TaPtS3Se in P3m1, Cl substituting for S (site 2 of 3), 1 in 12 by PW91 -> density of states within about 0.4 eV of the Fermi energy 0.413 states/eV per atom
WSi2 in Fmmm, no. 69 by DFT (LDA) -> density of states within about 0.4 eV of the Fermi energy 0.139 states/eV per atom
CaCu5-type LaCu5 by DFT-r2SCAN -> density of states within about 0.4 eV of the Fermi energy 0.594 states/eV per atom
TiGeSi in Fdd2, Zr substituting for Ti, 25% Zr by PW91 -> density of states within about 0.4 eV of the Fermi energy 0.360 states/eV per atom
HfZr7N8 in C2/m, neutral Zr vacancy (site 1 of 4), 32-atom cell by DFT-PBE -> density of states within about 0.4 eV of the Fermi energy 0.278 states/eV per atom
Hf4CNS2 in P-3m1, no. 164, B_i⁰ center, 32-atom supercell by DFT (LDA) -> density of states within about 0.4 eV of the Fermi energy 0.252 states/eV per atom
D023 ZrAl3 in I4/mmm, no. 139, Zn_Al center (site 2 of 3), 16.7% Zn substitution by DFT (LDA) -> density of states within about 0.4 eV of the Fermi energy 0.312 states/eV per atom
Fe3Cu in Pm-3m by DFT (LDA) -> density of states within about 0.4 eV of the Fermi energy 1.026 states/eV per atom, near-EF spin polarization 12.27 %, maximum site-projected spin moment 1.714 Bohr magnetons
TiSnTe4 in Imma, no. 74 by PBE+rVV10L -> density of states within about 0.4 eV of the Fermi energy 0.637 states/eV per atom
ordered Na0.5Li0.5Ba0.5Ca2.5N in Amm2, no. 38 by DFT-PBE -> density of states within about 0.4 eV of the Fermi energy 0.600 states/eV per atom
TiWAl6 in C2/m, no. 12, Ti_Al⁰ center (next to 8 Al, 2 Ti and 2 W), 24-atom supercell by DFT-r2SCAN -> density of states within about 0.4 eV of the Fermi energy 0.297 states/eV per atom
RbAu5 in P6/mmm, no. 191 by DFT (LDA) (remark: doubtful) -> density of states within about 0.4 eV of the Fermi energy 0.223 states/eV per atom
Ni2Al5 in P63/mmc, no. 194 by r2SCAN+rVV10 -> density of states within about 0.4 eV of the Fermi energy 0.329 states/eV per atom
Nb2MoCN2 in P-6m2, no. 187 by DFT-PBEsol -> density of states within about 0.4 eV of the Fermi energy 0.303 states/eV per atom
NbMoB4 in Immm by rSCAN -> density of states within about 0.4 eV of the Fermi energy 0.359 states/eV per atom
HfSeTe in P3m1, no. 156, P_Se center, 1 of 9 replaced by PBE+D3(BJ) -> density of states within about 0.4 eV of the Fermi energy 0.206 states/eV per atom